Calculated properties

Task: estimate the HSE result for Mg on Al's site next to interstitial H in wurtzite AlN (space group P63mc) (charge -1, spin 1/2, about Cs symmetry, nucleus: Al with 4 N at 1.87 to 1.90 Å, 4.0 Å from the atom with the most spin) (remark: this charge is never the stable one; the isotropic part lacks core polarization).
Answer: isotropic ²⁷Al hyperfine coupling a 26.5 MHz and axial ²⁷Al hyperfine coupling b (A∥ = a + 2b) 2.30 MHz

Q: What does DD-PBE0 on HSE06 geometries give for C on Al's site next to F on O's site in α-Al2O3 (space group R-3c) (charge +3, spin 1/2, about C1 symmetry, nucleus: Al with 5 O at 1.80 to 1.92 Å, 1.9 Å from the atom with the most spin) (remark: the isotropic part lacks core polarization)?
A: The isotropic ²⁷Al hyperfine coupling a is -18.4 MHz and the axial ²⁷Al hyperfine coupling b (A∥ = a + 2b) is 1.11 MHz.